## cubic La3Rh4Sn13 intermetallic (space group Pm-3n, No. 223)
r2SCAN meta-GGA results
NN Rh–Sn separation: 2.68 Å
NN Sn–Sn separation: 3.01 Å
NN La–Sn separation: 3.44 Å

## trigonal barium calcium plutonium oxide (Ba3CaPu2O9) (space group P-3m1, No. 164)
r2SCAN meta-GGA results
NN Pu–O separation: 2.07 Å
NN Ca–O separation: 2.28 Å
NN Ba–O separation: 3.00 Å